Simulation summary

DFT-PBE gives a (100)-oriented tetragonal strontium titanate surface (5.6 Å film) a nearest-neighbor distance averaged over all atoms of 1.977 Å, a height difference between the highest and lowest nuclei in the film of 4.718 Å and a minimum atomic pair distance r_min of 1.782 Å.